| Compound | System | Theory | Remark | Mean K–X distance (X = bonded atom) [angstrom] | Minimum K bond distance d_min [angstrom] | K-site ECoN | Δr_max(K) from the ideal site [angstrom] | Mean Nb–X distance (X = bonded atom) [angstrom] | Minimum Nb bond distance d_min [angstrom] |
|---|---|---|---|---|---|---|---|---|---|
| KNbO3 (perovskite) | stress-free, space group R3m | r2SCAN+rVV10 | not checked against measurements; one mode may be slightly unstable | 2.828 | 2.755 | 11.8 | 0.10 | 1.969 | 1.898 |